Calculated properties

Q: What does r2SCAN give for Ga2 Ge1 Sr1 (Pnma, no. 62)?
A: The dip position in the reflection spectrum is 450 nm and the minimum reflectance of the dip is 53 %.

Task: estimate the r2SCAN result for Y6CSe5 (C2/m).
Answer: dip position in the reflection spectrum 530 nm and minimum reflectance of the dip 13 %

Q: What does r2SCAN give for Ba1 Cu1 Si1 (P213, no. 198)?
A: The dip position in the reflection spectrum is 690 nm and the minimum reflectance of the dip is 42 %.

Task: estimate the r2SCAN result for Bi2 Li3 Pr1 (P-3m1, no. 164).
Answer: dip position in the reflection spectrum 550 nm and minimum reflectance of the dip 38 %

Q: What does r2SCAN give for ordered Hf1.5Zr0.5Al (Fmm2, no. 42)?
A: The dip position in the reflection spectrum is 650 nm and the minimum reflectance of the dip is 46 %.

Task: estimate the r2SCAN result for Al5 Ir1 La1 (P4/mmm, no. 123).
Answer: dip position in the reflection spectrum 480 nm and minimum reflectance of the dip 45 %

Task: estimate the r2SCAN result for Ag1 Ba2 Pt1 (P21/m, no. 11).
Answer: dip position in the reflection spectrum 490 nm and minimum reflectance of the dip 35 %

Q: What does r2SCAN+rVV10 give for Sr2SbO2Te2 (C2/m)?
A: The dip position in the reflection spectrum is 480 nm and the minimum reflectance of the dip is 22 %.